crystal, space group, theory, result, expt.
NaMgSb, P4/nmm, r2SCAN+rVV10 with independent particles and HSE06's gap, ion-clamped dielectric constant within the independent-particle approximation (IPA) 8.30; variation of the optical absorption onset with polarisation 0.34 eV; theoretical maximum solar cell efficiency for a film 500 nm thick 17.5 %; linear absorption coefficient at a wavelength of 589 nm 1.25 per μm, -
Tc3O8F5, "P-1, No. 2", r2SCAN+rVV10 with independent particles and HSE06's gap, ion-clamped dielectric constant within the independent-particle approximation (IPA) 4.96; Abbe number Vd 12.5; variation of the optical absorption onset with polarisation 0.15 eV; theoretical maximum solar cell efficiency for a film 500 nm thick 0.8 %; linear absorption coefficient at a wavelength of 589 nm 0.00 per μm, -
LuWSe2Br3, C2, r2SCAN+rVV10 with independent particles and HSE06's gap, ion-clamped dielectric constant within the independent-particle approximation (IPA) 6.32; variation of the optical absorption onset with polarisation 1.45 eV; theoretical maximum solar cell efficiency for a film 500 nm thick 25.7 %; linear absorption coefficient at a wavelength of 589 nm 6.09 per μm, -
Ga3InSe2S2, "P3m1, No. 156", r2SCAN with independent particles and rev-vdW-DF2's gap, ion-clamped dielectric constant within the independent-particle approximation (IPA) 8.19; variation of the optical absorption onset with polarisation 1.09 eV, -
AgMgF5, C2/c, r2SCAN with independent particles and HSE06's gap, ion-clamped dielectric constant within the independent-particle approximation (IPA) 3.39; variation of the optical absorption onset with polarisation 0.02 eV; theoretical maximum solar cell efficiency for a film 500 nm thick 10.6 %, -
K2NiF4-type caesium tetrachlorocadmate, "I4/mmm, No. 139", r2SCAN+rVV10 with independent particles and HSE06's gap, ion-clamped dielectric constant within the independent-particle approximation (IPA) 2.88; Abbe number Vd 39.2; variation of the optical absorption onset with polarisation 0.04 eV; theoretical maximum solar cell efficiency for a film 500 nm thick 0.0 %; linear absorption coefficient at a wavelength of 589 nm 0.00 per μm, -
HfRaS3, "P63/mmc, No. 194", "an independent-particle absorption spectrum (r2SCAN, shifted to HSE06's gap)", ion-clamped dielectric constant within the independent-particle approximation (IPA) 6.92; IPA birefringence Δn(0) in the static limit 0.263; independent-particle refractive index in the long-wavelength limit 2.63; variation of the optical absorption onset with polarisation 0.49 eV; computed energy of the absorption threshold above the fundamental gap 0.12 eV, -
AuCsSe, "Cmcm, No. 63", "an independent-particle absorption spectrum (r2SCAN, shifted to HSE06's gap)", ion-clamped dielectric constant within the independent-particle approximation (IPA) 4.59; Abbe number Vd 11.7; variation of the optical absorption onset with polarisation 0.35 eV; computed energy of the absorption threshold above the fundamental gap 0.37 eV, -
cadmium thioindate (CdIn2S4), "P-3m1, No. 164", r2SCAN with independent particles and r2SCAN's gap, ion-clamped dielectric constant within the independent-particle approximation (IPA) 6.24; variation of the optical absorption onset with polarisation 0.52 eV, CdIn2S4 (Fd-3m): electronic permittivity 6.5
ordered Mg0.25Cd0.75Se, "P-43m, No. 215", r2SCAN with independent particles and rev-vdW-DF2's gap, ion-clamped dielectric constant within the independent-particle approximation (IPA) 6.74; variation of the optical absorption onset with polarisation 0.00 eV, -
AgMoO2(AsO4), Pna21, r2SCAN with independent particles and HSE06's gap, ion-clamped dielectric constant within the independent-particle approximation (IPA) 4.33; Abbe number Vd 16.1; variation of the optical absorption onset with polarisation 0.08 eV; linear absorption coefficient at a wavelength of 589 nm 0.00 per μm, -
rhombohedral ZnIn2S4, R3m, r2SCAN+rVV10 with independent particles and r2SCAN+rVV10's gap, ion-clamped dielectric constant within the independent-particle approximation (IPA) 7.28; variation of the optical absorption onset with polarisation 0.58 eV, "ZnIn2S4 (layered): electronic permittivity 6 (in the basal plane, 300 K, infrared)"